{"formula": "PbFCl-type lead fluoroiodide", "xc": "vdW-DF3-opt2", "formation energy [eV/atom]": -1.57}